Task: estimate the r2SCAN meta-GGA result for the (110) surface of quadruple perovskite CaCu3Mn4O12 (Im-3) (ending in 2 O over O).
Answer: mean E_surf 1.41 J/m^2 and tensile surface stress averaged over both faces and all in-plane directions 1.2 N/m

Q: What does r2SCAN meta-GGA give for chalcopyrite ZnGeAs2 (101) (top layer a half layer of As, then Zn, As and Ge)?
A: The mean E_surf is 0.79 J/m^2, the unoccupied surface-state position below the conduction band edge is 0.21 eV and the tensile surface stress averaged over both faces and all in-plane directions is 1.9 N/m.

Task: estimate the r²SCAN+U result for triclinic Mn3Nb(PO4)4 (01-1) (P1, #1) (top layer a half layer of O, then P and O and, on the other side, top layer a half layer of O, then Mn).
Answer: mean E_surf 0.69 J/m^2, unoccupied surface-state position below the conduction band edge 0.56 eV and tensile surface stress averaged over both faces and all in-plane directions -0.6 N/m

Task: estimate the r2SCAN meta-GGA result for cubic Sc3ZnO (111) (Pm-3m, #221) (top layer O, then Sc3Zn and, on the other side, top layer Sc3Zn, then O).
Answer: mean E_surf 1.57 J/m^2 and tensile surface stress averaged over both faces and all in-plane directions 0.8 N/m

Task: estimate the r2SCAN meta-GGA result for orthorhombic Sr6Pt(CN2)2N3 (010) (P2_12_12, #18) (top layer N, then C, N and Sr).
Answer: mean E_surf 0.65 J/m^2 and tensile surface stress averaged over both faces and all in-plane directions 0.3 N/m

Task: estimate the r2SCAN meta-GGA result for the (100) surface of LuRh3B (Pm-3m) (ending in Rh2B over LuRh and, on the other side, ending in LuRh over Rh2B).
Answer: mean E_surf 2.25 J/m^2 and tensile surface stress averaged over both faces and all in-plane directions 1.6 N/m

Q: What does r2SCAN meta-GGA give for tetragonal Nb5Ge3 (112) (top layer Nb, then 4 Ge and, on the other side, top layer Ge, then 2 Nb)?
A: The mean E_surf is 2.02 J/m^2 and the tensile surface stress averaged over both faces and all in-plane directions is 2.6 N/m.

Task: estimate the r²SCAN+rVV10 result for tetragonal Ga2TeSe2 (001) (I4_1md, #109) (top layer a half layer of Ga, then Te and, on the other side, top layer a half layer of Ga, then 2 Se).
Answer: mean E_surf 0.82 J/m^2 and tensile surface stress averaged over both faces and all in-plane directions 0.1 N/m

Q: What does r²SCAN+U give for tetragonal Mg7NiO8 (100) (P4/mmm, #123) (top layer Mg4O4, then Mg3NiO4 and, on the other side, top layer Mg3NiO4, then Mg4O4)?
A: The mean E_surf is 1.10 J/m^2, the energy of occupied surface states above the valence band maximum is 0.27 eV, the unoccupied surface-state position below the conduction band edge is 0.55 eV and the tensile surface stress averaged over both faces and all in-plane directions is 3.4 N/m.

Q: What does r²SCAN+rVV10 give for the (10-14) surface of MgHgSe2 (R3m) (ending in half a plane of MgHg over Se)?
A: The mean E_surf is 0.52 J/m^2 and the tensile surface stress averaged over both faces and all in-plane directions is -0.2 N/m.

Task: estimate the r2SCAN meta-GGA result for hexagonal V4GeC2As (0001) (P-6m2, #187) (top layer As, then V and, on the other side, top layer V, then C, V and Ge).
Answer: mean E_surf 1.97 J/m^2 and tensile surface stress averaged over both faces and all in-plane directions 4.9 N/m

Q: What does r2SCAN meta-GGA give for the (110) surface of cubic perovskite SrNbO3 (Pm-3m) (ending in SrNbO over 2 O and, on the other side, ending in 2 O over SrNbO)?
A: The mean E_surf is 1.73 J/m^2 and the tensile surface stress averaged over both faces and all in-plane directions is 1.4 N/m.

Q: What does r2SCAN meta-GGA give for orthorhombic SrAl2S4 (001) (Fddd, #70) (top layer a half layer of Sr, then S)?
A: The mean E_surf is 0.56 J/m^2, the energy of occupied surface states above the valence band maximum is 0.53 eV, the unoccupied surface-state position below the conduction band edge is 0.61 eV and the tensile surface stress averaged over both faces and all in-plane directions is -0.3 N/m.

Task: estimate the r²SCAN+rVV10 result for tetragonal CuZn2GaTe4 (110) (I-42m, #121) (top layer CuGaTe2, then Zn2Te2 and, on the other side, top layer Zn2Te2, then CuGaTe2).
Answer: mean E_surf 0.47 J/m^2 and tensile surface stress averaged over both faces and all in-plane directions 0.3 N/m

Task: estimate the r²SCAN+rVV10 result for monoclinic La6Sb5Te (010) (C2/m, #12) (top layer La2SbTe, then La2Sb2 and, on the other side, top layer La2Sb2, then La2Sb2).
Answer: mean E_surf 1.11 J/m^2 and tensile surface stress averaged over both faces and all in-plane directions 0.8 N/m

Task: estimate the r2SCAN meta-GGA result for orthorhombic YTi4N6 (001) (Cmcm, #63) (top layer N, then Ti and, on the other side, top layer YN, then N).
Answer: mean E_surf 1.92 J/m^2 and tensile surface stress averaged over both faces and all in-plane directions -1.8 N/m

Task: estimate the r2SCAN meta-GGA result for the (001) surface of MnPt5 (C2/m) (ending in 3 Pt over MnPt2 and, on the other side, ending in MnPt2 over 3 Pt).
Answer: mean E_surf 1.71 J/m^2 and tensile surface stress averaged over both faces and all in-plane directions 4.3 N/m

Task: estimate the r2SCAN meta-GGA result for tetragonal CaLaRh2N2 (100) (P-4m2, #115) (top layer CaLaN, then Rh2N and, on the other side, top layer Rh2N, then CaLaN).
Answer: mean E_surf 1.74 J/m^2 and tensile surface stress averaged over both faces and all in-plane directions 1.5 N/m

Q: What does r2SCAN meta-GGA give for the (110) surface of Mo5Al22 (Fdd2) (ending in Mo (out of MoAl) over 2 Al (out of 5 Al), 2 Al (out of MoAl3), Mo (out of MoAl3), 2 Al (out of 3 Al), half a plane of Al, half a plane of Mo, 2 Al, 2 Al (out of 3 Al) and MoAl3 and, on the other side, ending in Al (out of 3 Al) over half a plane of Mo, half a plane of Al, Al (out of 3 Al), 3 Al (out of MoAl3), MoAl (out of MoAl3), Al, 3 Al (out of 5 Al), Al (out of MoAl) and MoAl)?
A: The mean E_surf is 1.84 J/m^2 and the tensile surface stress averaged over both faces and all in-plane directions is 3.1 N/m.

Task: estimate the r²SCAN+rVV10 result for the (110) surface of AgCuAl2Te4 (I-4) (ending in AgAlTe2 over CuAlTe and, on the other side, ending in Te over CuAlTe).
Answer: mean E_surf 0.47 J/m^2, unoccupied surface-state position below the conduction band edge 0.24 eV and tensile surface stress averaged over both faces and all in-plane directions 0.7 N/m

Task: estimate the r2SCAN meta-GGA result for L21 Rh2MnAl (111) (top layer a half layer of Rh, then Al and, on the other side, top layer a half layer of Rh, then Mn).
Answer: mean E_surf 2.54 J/m^2 and tensile surface stress averaged over both faces and all in-plane directions 2.0 N/m

Task: estimate the r2SCAN meta-GGA result for the (10-1) surface of Ta3S5 (P1) (ending in 5 S over 5 Ta, 5 S and Ta and, on the other side, ending in Ta over 5 S).
Answer: mean E_surf 0.62 J/m^2 and tensile surface stress averaged over both faces and all in-plane directions 0.0 N/m

Q: What does r2SCAN meta-GGA give for the (100) surface of double perovskite Ba2YBiO6 (Fm-3m) (ending in YBiO4 over Ba2O2 and, on the other side, ending in Ba2O2 over YBiO4)?
A: The mean E_surf is 1.05 J/m^2, the energy of occupied surface states above the valence band maximum is 0.59 eV, the unoccupied surface-state position below the conduction band edge is 1.37 eV and the tensile surface stress averaged over both faces and all in-plane directions is 1.4 N/m.

Q: What does r2SCAN meta-GGA give for cubic Nb4Fe2N (110) (Fd-3m, #227) (top layer Fe, then 2 Nb and, on the other side, top layer Nb3Fe2N, then Fe)?
A: The mean E_surf is 2.70 J/m^2 and the tensile surface stress averaged over both faces and all in-plane directions is 2.6 N/m.

Q: What does r²SCAN+U+rVV10 give for triclinic CoC8O4F4·4H2O (1-10) (P-1, #2) (top layer a half layer of O, then H)?
A: The mean E_surf is 0.31 J/m^2 and the tensile surface stress averaged over both faces and all in-plane directions is 0.4 N/m.

Q: What does r²SCAN+U give for monoclinic CuNiV4O12 (010) (C2, #5) (top layer 2 O, then CuV2O2 and, on the other side, top layer 2 O, then 2 V)?
A: The mean E_surf is 0.55 J/m^2 and the tensile surface stress averaged over both faces and all in-plane directions is -0.7 N/m.

Task: estimate the r2SCAN meta-GGA result for tetragonal TbCu4Al8 (100) (I4/mmm, #139) (top layer TbAl4, then Al and, on the other side, top layer Al, then Al and 4 Cu).
Answer: mean E_surf 1.11 J/m^2 and tensile surface stress averaged over both faces and all in-plane directions 2.4 N/m

Task: estimate the r²SCAN+rVV10 result for the (10-11) surface of K4CdCl6 (R-3c) (ending in K over Cl and, on the other side, ending in Cl over 2 K).
Answer: mean E_surf 0.33 J/m^2, energy of occupied surface states above the valence band maximum 0.28 eV and tensile surface stress averaged over both faces and all in-plane directions 0.1 N/m

Task: estimate the r2SCAN meta-GGA result for tetragonal Ba3ZnON2 (001) (P4/mmm, #123) (top layer Ba, then N and, on the other side, top layer BaO, then Ba) (remark: The ionisation energy lies outside the usual range, so it may be wrong).
Answer: mean E_surf 0.57 J/m^2, unoccupied surface-state position below the conduction band edge 0.56 eV and tensile surface stress averaged over both faces and all in-plane directions 1.9 N/m

Task: estimate the r2SCAN meta-GGA result for tetragonal Y2Pd2In (110) (P4/mbm, #127) (top layer a half layer of Y, then 2 In and, on the other side, top layer a half layer of Y, then Pd).
Answer: mean E_surf 1.34 J/m^2 and tensile surface stress averaged over both faces and all in-plane directions 1.0 N/m

Q: What does r²SCAN+U give for monoclinic MnP2O6 (001) (C2/c, #15) (top layer 2 O, then O and P)?
A: The mean E_surf is 0.80 J/m^2, the unoccupied surface-state position below the conduction band edge is 0.37 eV and the tensile surface stress averaged over both faces and all in-plane directions is -0.1 N/m.

Q: What does r2SCAN meta-GGA give for the (10-11) surface of Mg2B (R3m) (ending in B over Mg and, on the other side, ending in Mg over Mg and Mg)?
A: The mean E_surf is 1.11 J/m^2 and the tensile surface stress averaged over both faces and all in-plane directions is 0.8 N/m.